Calculated properties

Al2In13Ga9Se24 (space group P3), far pair by r²SCAN+D3(BJ) => shortest Al···Al pair distance d_min 5.029 angstrom
Hf₂Pt₈AlNi₅ (space group P1), far pair by r2SCAN => shortest Al···Al pair distance d_min 4.633 angstrom
Ca₂Sc₂AlZn₇ (space group Cmm2), close pair by r2SCAN => shortest Al···Al pair distance d_min 2.719 angstrom
AlZn₅SeTe₅ (space group Aem2), middle pair by r2SCAN => shortest Al···Al pair distance d_min 5.966 angstrom